DFT results

compound  symmetry  method  result
Tl₂CsF₇  Cmmm  HSE06  calculated minimum direct energy gap 4.03 eV; calculated band-gap energy (incl. SOC) 3.85 eV; calculated E_g^dir (with SOC) 4.04 eV
CuPt₅W₄  P4/mmm  r²SCAN  E_f -0.21 eV/atom